First-principles data

crystal & system & method & remark & result \\
\hline
Ge–Si oxidation by H$_2$SO$_5$(aq) in SiGe modeled as the GeH$_2$(SiH$_3$)-SiH$_3$ cluster & 3 more explicit waters, c(etchant) = 1 mol/L, etchant preassembled, oxidation in one step & r²SCAN-D4/SMD//B3LYP-D4 & this method missed its lab check; the change with temperature is unreliable; ωB97M-V's barriers for Ge and SiGe are far above those from measured etch rates & common logarithm of the transition-state theory (TST) rate per bond per second with 1 molar pre-associated etchant at 80 °C -0.1; common logarithm of the transition-state theory (TST) rate per bond per second with 1 molar pre-associated etchant at 130 °C 0.5 \\
the aqueous cleavage of the Ge-Sn bond of GeH3-SnH3 (a cluster model of GeSn) by F⁻ & 3 further explicit waters, etchant at 1 mol/L, direct path with no adduct & r²SCAN-D4/SMD//B3LYP-D4 & this method missed its lab check; the change with temperature is unreliable & decadic logarithm of the Eyring–Polanyi rate per bond in s⁻¹ at 80 °C with etchant at 1 mol dm⁻³ -7.9 \\
the aqueous cleavage of the Ge-Sn bond of Ge(OH)3-SnH3 (a cluster model of GeSn) by HF2⁻ & 3 further explicit waters, etchant at 1 mol/L, associative path & r²SCAN-D4/SMD//B3LYP-D4 & this method missed its lab check; the change with temperature is unreliable & decadic logarithm of the Eyring–Polanyi rate per bond in s⁻¹ at 80 °C with etchant at 1 mol dm⁻³ -2.9 \\
the aqueous cleavage of the Si-O bond of Si(OH)3-OB(OH)2 (a cluster model of borosilicate glass) by HF with H3O⁺ & 3 further explicit waters, etchant at 1 mol/L, its parts already together, associative path & PBE0-D3(BJ)/SMD//B3LYP-D4 & this method missed its lab check; the change with temperature is unreliable & common logarithm of the transition-state theory (TST) rate per bond per second with 1 molar pre-associated etchant at 80 °C 2.7 \\
HF-induced scission of the Ge–O linkage of GeH$_3$-OH in the aqueous phase & microsolvated by 3 extra waters, 1 mol/L etchant, associative route & PBE0-D3(BJ)/SMD//B3LYP-D4 & this method missed its lab check; the change with temperature is unreliable & decadic logarithm of the Eyring–Polanyi rate per bond in s⁻¹ at 80 °C with etchant at 1 mol dm⁻³ 2.4 \\
the aqueous cleavage of the Si-N bond of Si(NH2)2(OH)-N(SiH3)2 (a cluster model of silicon nitride) by OH⁻ & 3 further explicit waters, etchant at 1 mol/L, associative path & LC-ωPBE-D3(BJ)/SMD//B3LYP-D4 & this method missed its lab check; the change with temperature is unreliable; ωB97M-V's Si-N barriers are far below those from measured etch rates & decadic logarithm of the Eyring–Polanyi rate per bond in s⁻¹ at 80 °C with etchant at 1 mol dm⁻³ 2.7 \\
the aqueous cleavage of the Si-O bond of Si(OH)F2-OSiH3 (a cluster model of SiO2) by F⁻ & 6 further explicit waters, etchant at 1 mol/L, associative path & ωB97M-V/C-PCM//B3LYP-D4 & this method missed its lab check; the change with temperature is unreliable & decadic logarithm of the Eyring–Polanyi rate per bond in s⁻¹ at 80 °C with etchant at 1 mol dm⁻³ 4.3 \\
the aqueous cleavage of the Ge-O bond of GeF3-OGe(OH)3 (a cluster model of GeO2) by HCl & 3 further explicit waters, etchant at 1 mol/L, its parts already together, associative path & LC-ωPBE-D3(BJ)/SMD//B3LYP-D4 & this method missed its lab check; the change with temperature is unreliable & common logarithm of the transition-state theory (TST) rate per bond per second with 1 molar pre-associated etchant at 80 °C 9.1 \\
aqueous oxidation of the Si-Si bond of SiH(OSiH3)(SiH3)-SiH3 (a cluster model of silicon's native oxide) by H2O2 & explicit solvation by 3 extra waters, 1 molar etchant, oxidation in more than one elementary step & PBE0-D3(BJ)/SMD//B3LYP-D4 & this method missed its lab check; the change with temperature is unreliable & decadic logarithm of the Eyring–Polanyi rate per bond in s⁻¹ at 80 °C with etchant at 1 mol dm⁻³ -0.9 \\
water-induced Ga–O bond scission in aqueous Ga(OH)$_2$(H$_2$O)-OGa(OH)$_2$(H$_2$O) (a molecular model of Ga$_2$O$_3$) & model with 3 extra explicit waters, bond hydrolysis in pure water & ωB97M-V/C-PCM//B3LYP-D4 & this method missed its lab check; the change with temperature is unreliable; the metal has fewer neighbors than in many solids, so may react far more easily than its film; the metal may hold too few waters; ωB97M-V's barriers on metals are below measured ones; forms with a further bridge, which can be much lower, were left out & lg(k/s⁻¹) per bond from Eyring theory in pure H2O at 80 °C 8.8; lg(k/s⁻¹) per bond from Eyring theory in pure H2O at 160 °C 7.8 \\
aqueous cleavage of the Si-F bond of Si(OSiH3)(OH)2-F (a cluster model of fluorinated SiO2) by OH⁻ & microsolvated by 3 extra waters, 1 mol/L etchant, associative route & PBE0-D3(BJ)/SMD//B3LYP-D4 & this method missed its lab check; the change with temperature is unreliable & decadic logarithm of the Eyring–Polanyi rate per bond in s⁻¹ at 80 °C with etchant at 1 mol dm⁻³ 4.7 \\
Si-O bond breaking by HF + H$_3$O⁺ (aqueous, SiO_xN_y cluster model Si(NHSiH$_3$)(OSiH$_3$)(OH)-OSiH$_3$) & 3 extra explicit H2O, [preassociated etchant] = 1 M, associative mechanism & LC-ωPBE-D3(BJ)/SMD//B3LYP-D4 & this method missed its lab check; the change with temperature is unreliable & common logarithm of the transition-state theory (TST) rate per bond per second with 1 molar pre-associated etchant at 80 °C 5.9 \\
OH⁻ attack on a Sn(OH)$_3$-OSn(OH)$_3$ cluster representing SnO$_2$ with Sn–O bond rupture in aqueous medium & extra explicit H2O: 2, etchant: 1 mol/L, reaction type: hydrolysis & r²SCAN-D4/SMD//B3LYP-D4 & this method missed its lab check; the change with temperature is unreliable; the metal has fewer neighbors than in many solids, so may react far more easily than its film; the metal may hold too few waters; ωB97M-V's barriers on metals are below measured ones; forms with a further bridge, which can be much lower, were left out & decadic logarithm of the Eyring–Polanyi rate per bond in s⁻¹ at 80 °C with etchant at 1 mol dm⁻³ 6.0 \\
water-induced Si–O bond scission in aqueous Si(OH)$_3$-OSiF$_3$ (a molecular model of SiO$_2$) & microsolvated by 3 additional waters, in pure water, associative channel & ωB97M-V/C-PCM//B3LYP-D4 & this method missed its lab check; the change with temperature is unreliable & lg(k/s⁻¹) per bond from Eyring theory in pure H2O at 80 °C -0.8; lg(k/s⁻¹) per bond from Eyring theory in pure H2O at 160 °C -0.1 \\
HF$_2$⁻ attack on a GeCl$_3$-OGeH$_3$ cluster representing GeO$_2$ with Ge–O bond rupture in aqueous medium & microsolvated by 3 extra waters, 1 mol/L etchant, associative route & r²SCAN-D4/SMD//B3LYP-D4 & this method missed its lab check; the change with temperature is unreliable; rough, as its top isn't a saddle & decadic logarithm of the Eyring–Polanyi rate per bond in s⁻¹ at 80 °C with etchant at 1 mol dm⁻³ 5.4 \\
acid-mediated hydrolysis of the silicon–bromine bond by aqueous H$_3$O⁺ on a halogen-etched silicon surface modeled as a SiH(SiH$_3$)$_2$–Br cluster & microsolvated by 3 extra waters, 1 mol/L etchant, associative route & ωB97M-V/C-PCM//B3LYP-D4 & this method missed its lab check; the change with temperature is unreliable; probably too high, as the hydronium must stay beside the bond & decadic logarithm of the Eyring–Polanyi rate per bond in s⁻¹ at 80 °C with etchant at 1 mol dm⁻³ 0.7; decadic logarithm of the Eyring–Polanyi rate per bond in s⁻¹ at 160 °C with etchant at 1 mol dm⁻³ 1.0 \\